[r²SCAN] Ga3Al2N3P2 (R3m) (remark: without LO-TO splitting): highest zone-center phonon frequency = 730 cm⁻¹